First-principles data

| Formula | Symmetry | Functional | Remark | Formation energy [eV/atom] |
|---|---|---|---|---|
| Co6Pd2Ni intermetallic | C2/m | PBEsol | - | 0.05 |
| RbLiZnTeS | C222_1 | rSCAN | doubtful: it includes the strain energy of another functional's geometry | -1.13 |
| scandium zinc nitride Sc3ZnN | Imma | r2SCAN | - | -1.13 |
| Zr4CuGa intermetallic | P4/mcc | PBEsol | - | -0.30 |
| W4Mo4CoNi intermetallic | P1 | r2SCAN | - | 0.19 |
| Au2GeBi2 | P-1 | PBEsol | - | 0.00 |
| Ga5N2As2Sb | R3m | r2SCAN | - | -0.07 |
| Sr4Mg3Al intermetallic | P4/mmm | vdW-DF3-opt2 | doubtful: it includes the strain energy of another functional's geometry | -0.11 |
| Zn3GeTe2F6 | C2 | r2SCAN | - | -1.91 |
| PdAu3Cu2In3 | P-62m | vdW-DF3-opt1 | doubtful: it includes the strain energy of another functional's geometry | -0.14 |
| Ga2Al8P4Sb5As | C2 | HSE06 | - | -0.40 |
| SrCa5Sn10 intermetallic | Amm2 | LAK | doubtful: it includes the strain energy of another functional's geometry | -0.37 |
| Cs2PbF2Cl2 | I4/mmm | PBEsol | - | -2.16 |
| Ti2Pd2In intermetallic | P4/mbm | PET-MAD-S 1.6 (machine-learned potential) | - | -0.55 |
| Cd5SeTe4 | I-4m2 | PBEsol+D3 | doubtful: it includes the strain energy of another functional's geometry | -0.32 |
| VGeO4 | I4_1md | HSE06 | - | -2.15 |
| SnP2O6F2 | P-3 | LDA | doubtful: it includes the strain energy of another functional's geometry | -2.49 |
| lead strontium hafnium sulfide PbSrHfS4 | Cmmm | vdW-DF3-opt2 | doubtful: it includes the strain energy of another functional's geometry | -1.48 |
| MgPtAgGa intermetallic | F-43m | PBEsol | - | -0.47 |
| Nb2TaV2Al intermetallic | C2/m | HSE06 | doubtful: it includes the strain energy of another functional's geometry | -0.12 |
| ZrAu2Al intermetallic | Fm-3m | SevenNet-l3i5 (machine-learned potential) | - | -0.54 |
| FePSe | P2_1/c | MACE-MPA-0 (machine-learned potential) | - | -0.40 |
| Pt7Ag5 intermetallic | P2/m | HSE06 | doubtful: it includes the strain energy of another functional's geometry | 0.01 |
| TaRuRh2 intermetallic | Cmcm | r2SCAN+SOC | doubtful: it includes the strain energy of another functional's geometry | -0.49 |
| magnesium yttrium nickel silicide MgYNi2Si2 | P-3m1 | r2SCAN | - | -0.66 |
| rhodium zinc antimonide Rh4Zn3Sb | I4/mmm | MS0 | doubtful: it includes the strain energy of another functional's geometry | -0.48 |
| CoAgCu | C2/m | r2SCAN+rVV10 | doubtful: it includes the strain energy of another functional's geometry | 0.23 |
| PdNb2S6 | C2/m | r2SCAN | doubtful: it includes the strain energy of another functional's geometry | -0.98 |
| gadolinium oxide GdO2 | C2/m | SevenNet-l3i5 (machine-learned potential) | - | -2.89 |
| Nb6WCN6 | P3m1 | r2SCAN | - | -1.14 |
| V3Cr3W2 intermetallic | R-3m | AM05 | doubtful: it includes the strain energy of another functional's geometry | -0.03 |
| Si6CSn2Ge3 | C2 | PBEsol | - | 0.17 |